Simulation summary

| crystal | symmetry | case | method | result |
|---|---|---|---|---|
| N4 Si3 | - | primary N recoil, β-Si3N4 structure, on a threefold axis, bonded to 3 Si, 182-atom cell at 0 K, kicked along [-0.17 -0.01 0.19 -1], 70° from pointing at a bonded neighbour, on a line that passes 1.2 Å from the N atom 3.8 Å ahead | r²SCAN molecular dynamics | max. KE of any other atom (E_PKA = 11.9 eV) 0.9 eV; max. KE of any other atom (E_PKA = 14.3 eV) 1.3 eV; max. KE of any other atom (E_PKA = 15.7 eV) 1.7 eV; max. KE of any other atom (E_PKA = 17.2 eV) 1.3 eV |
| Si | No. 227 | primary Si recoil, bonded to 4 Si, 144-atom cell at 0 K, kicked along [1 0.31 -0.38], 56° from pointing at a bonded neighbour, on a line that passes 0.2 Å from the Si atom 4.5 Å ahead | r²SCAN molecular dynamics | max. KE of any other atom (E_PKA = 17.2 eV) 4.1 eV |
| ordered Si0.5Ge0.5 | No. 216 | primary Si recoil, bonded to 4 Ge, 144-atom cell at 0 K, kicked along [1 1 0.17], 28° from pointing at a bonded neighbour, on a line that passes 0.5 Å from the Si atom 3.9 Å ahead | r²SCAN molecular dynamics | max. KE of any other atom (E_PKA = 42.8 eV) 8.3 eV |
| C1 Si1 | No. 216 | primary C recoil, bonded to 4 Si, 184-atom cell at 0 K, kicked along [0.75 0.4 1], 54° from pointing at a bonded neighbour, on a line that passes 1.0 Å from the C atom 2.9 Å ahead | r²SCAN molecular dynamics | max. KE of any other atom (E_PKA = 11.9 eV) 2.3 eV; max. KE of any other atom (E_PKA = 14.3 eV) 2.5 eV; max. KE of any other atom (E_PKA = 17.2 eV) 1.4 eV; max. KE of any other atom (E_PKA = 20.6 eV) 1.3 eV; max. KE of any other atom (E_PKA = 24.8 eV) 2.0 eV; max. KE of any other atom (E_PKA = 27.1 eV) 2.8 eV |
| Al2 O3 | - | primary O recoil, corundum structure, bonded to 4 Al, 190-atom cell at 0 K, kicked about 3° off the line of one of its bonds, away from that neighbour, 45° from pointing at a bonded neighbour, 60° from the c axis, on a line that passes 1.0 Å from the O atom 4.5 Å ahead | r²SCAN molecular dynamics | max. KE of any other atom (E_PKA = 35.7 eV) 2.4 eV |
| C | No. 227 | primary C recoil, bonded to 4 C, 184-atom cell at 0 K, kicked along [-1 -0.52 -0.09], 43° from pointing at a bonded neighbour, on a line that passes 0.8 Å from the C atom 2.4 Å ahead | r²SCAN molecular dynamics | max. KE of any other atom (E_PKA = 11.9 eV) 1.4 eV; max. KE of any other atom (E_PKA = 17.2 eV) 2.2 eV; max. KE of any other atom (E_PKA = 20.6 eV) 2.0 eV; max. KE of any other atom (E_PKA = 24.8 eV) 1.8 eV; max. KE of any other atom (E_PKA = 29.7 eV) 3.5 eV; max. KE of any other atom (E_PKA = 35.7 eV) 7.6 eV |
| AlN | P63mc | recoiling N atom, wurtzite structure, bonded to 4 Al, 192-atom cell at 0 K, kicked along [0.11 0.08 -0.19 -1], 10° from pointing at a bonded neighbour, on a line that passes 0.3 Å from the Al atom 1.9 Å ahead | r²SCAN molecular dynamics | max. KE of any other atom (E_PKA = 35.7 eV) 21.2 eV; max. KE of any other atom (E_PKA = 42.8 eV) 26.0 eV; max. KE of any other atom (E_PKA = 46.9 eV) 28.5 eV; max. KE of any other atom (E_PKA = 51.4 eV) 31.5 eV |
| As1 Ga1 | No. 216 | primary As recoil, bonded to 4 Ga, 144-atom cell at 0 K, kicked about 3° off [100], 52° from pointing at a bonded neighbour, on a line that passes 1.9 Å from the Ga atom 4.3 Å ahead | r²SCAN molecular dynamics | max. KE of any other atom (E_PKA = 6.91 eV) 0.8 eV; max. KE of any other atom (E_PKA = 9.95 eV) 1.4 eV; max. KE of any other atom (E_PKA = 11.9 eV) 1.6 eV; max. KE of any other atom (E_PKA = 13.1 eV) 0.9 eV; max. KE of any other atom (E_PKA = 14.3 eV) 0.9 eV |
| Hf1 O2 | - | primary O recoil, monoclinic baddeleyite structure, axes a < b < c, β = 99°, bonded to 3 Hf, 192-atom cell at 0 K, kicked along [-1 -0.35 0.36], 68° from pointing at a bonded neighbour, on a line that passes 0.8 Å from the Hf atom 3.5 Å ahead | r²SCAN molecular dynamics | max. KE of any other atom (E_PKA = 32.6 eV) 3.8 eV; max. KE of any other atom (E_PKA = 35.7 eV) 5.2 eV |